Simulation summary

Crystal; Symmetry; Functional; Remark; Pugh's ratio B/G; P-wave velocity VP [km s⁻¹]; Transverse sound velocity [km s⁻¹]; Debye velocity [km s⁻¹]; Debye temperature [K]; Lower limit of lattice thermal conductivity [W/(m·K)]
orthorhombic VW₂B₄; Immm; r²SCAN; metallic, and in good metals electrons carry most of the heat; 1.49; 7.25; 4.32; 4.78; 677; 2.0
monoclinic MnGeTe₄; P2/m; r2SCAN+rVV10; metallic, and in good metals electrons carry most of the heat; 2.56; 2.81; 1.42; 1.59; 157; 0.35